With DFT-r2SCAN, we obtain for Be substituting for Ni in Ni3C in R-3c (1 in 24) a density of states within about 0.4 eV of the Fermi level of 0.543 states/eV per atom.
With WC, we obtain for ScHf6N8 in Fm-3m (remark: doubtful) a density of states within about 0.4 eV of the Fermi level of 0.172 states/eV per atom.